According to r²SCAN+rVV10, the (110) surface of PtHg in P4/mmm (8.4 Å film) has a density of electronic states g(E) within roughly 0.2 eV on either side of the Fermi level of 0.350 states/eV per atom.
At the PBEsol level, Pd<sub>3</sub>Ag<sub>4</sub>(010) surface in Immm, no. 71 (9.9 Å film) shows a density of electronic states g(E) within roughly 0.2 eV on either side of the Fermi level of 0.505 states/eV per atom.
According to r2SCAN, the (10-10) surface of CoGa2Al6 in P-62m (11.8 Å film) has a density of electronic states g(E) within roughly 0.2 eV on either side of the Fermi level of 0.381 states/eV per atom.
At the r2SCAN level, NbPt3Al2 in P4/mmm shows a density of electronic states g(E) within roughly 0.2 eV on either side of the Fermi level of 0.470 states/eV per atom.
According to PBEsol, Ir<sub>3</sub>Co(100) surface in Imm2, no. 44 (4.0 Å film) has a density of electronic states g(E) within roughly 0.2 eV on either side of the Fermi level of 1.774 states/eV per atom, a spin polarisation near the Fermi level of -16.62 % and a max. atomic spin moment m<sub>s</sub> of 1.863 Bohr magnetons.
At the r2SCAN level, V<sub>3</sub>Ru<sub>4</sub>Zn in R-3m, no. 166 shows a density of electronic states g(E) within roughly 0.2 eV on either side of the Fermi level of 0.656 states/eV per atom.
At the HSE06 level, a (001)-oriented film of LaCuIn<sub>2</sub> (about 11 Å thick (on the ordered crystal's own axes), with Ga for the outermost In) shows a density of electronic states g(E) within roughly 0.2 eV on either side of the Fermi level of 0.579 states/eV per atom.
At the r2SCAN level, ZrCuSn in P-6m2, no. 187 shows a density of electronic states g(E) within roughly 0.2 eV on either side of the Fermi level of 0.425 states/eV per atom.